DFT results

Crystal; System; Theory; Remark; Result
low-density amorphous InGaZnO₄ (5.24 g/cm³); "In atom (neighbours O at 2.02, 2.08, 2.12 and 2.15 Å; nearest metal Zn at 3.28 Å; 6.05 Å from the defect) at an O vacancy (charge +1; the missing O was bonded to 1 In, 1 Ga and 1 Zn; nearest metals In at 1.8 Å, Zn at 2.1 Å, Ga at 2.8 Å, In at 3.0 Å and Ga at 3.3 Å)"; HSE06 on r2SCAN geometries; "a learned potential made the glass; this form is never the stable one in HSE06"; "net s spin on the atom (in its PAW sphere) 0.001 electrons; net p spin on the atom (in its PAW sphere) 0.000 electrons; net d spin on the atom (in its PAW sphere) 0.000 electrons"
In-Ga-Zn oxide (amorphous, 1:3:2 metal atomic ratio); "Zn atom (neighbours O at 1.93, 1.97, 2.02 and 2.31 Å; nearest metal Ga at 2.87 Å; 1.96 Å from the defect) at an O vacancy (charge +1; the missing O was bonded to 2 Ga and 1 Zn; nearest metals Ga at 1.7 Å, Ga at 1.8 Å, Zn at 2.0 Å, Ga at 2.7 Å and Zn at 3.4 Å)"; LAK on r2SCAN geometries; "a learned potential made the glass; this form is never the stable one in HSE06"; "net s spin on the atom (in its PAW sphere) 0.007 electrons; net p spin on the atom (in its PAW sphere) 0.029 electrons; net d spin on the atom (in its PAW sphere) 0.019 electrons"
amorphous In-Ga-Zn oxide (In:Ga:Zn = 4:2:3); "In atom (neighbours O at 2.05, 2.11, 2.12, 2.19 and 2.28 Å; nearest metal In at 3.06 Å; 4.38 Å from the defect) at an O vacancy (charge +1; the missing O was bonded to 1 In and 2 Ga; nearest metals Ga at 1.8 Å, In at 1.9 Å, Ga at 2.9 Å, In at 3.0 Å and Zn at 3.3 Å)"; HSE06 on r2SCAN geometries; "a learned potential made the glass; this form is never the stable one in HSE06"; "net s spin on the atom (in its PAW sphere) 0.003 electrons; net p spin on the atom (in its PAW sphere) 0.002 electrons; net d spin on the atom (in its PAW sphere) 0.001 electrons"
In-Ga-Zn oxide (amorphous, 1:1:2 metal atomic ratio); "O atom (neighbours Ga at 1.81 Å (which has 3 O), Zn at 1.95 Å (4 O), In at 2.03 Å (5 O); 2.79 Å from the defect) at an O vacancy (charge +1; the missing O was bonded to 2 Ga and 1 Zn; nearest metals Ga at 1.9 Å, Zn at 2.6 Å, Ga at 2.9 Å, Zn at 3.1 Å and Zn at 3.2 Å)"; r²SCAN; "a learned potential made the glass; this form is never the stable one in HSE06"; "net s spin on the atom (in its PAW sphere) 0.006 electrons; net p spin on the atom (in its PAW sphere) 0.053 electrons"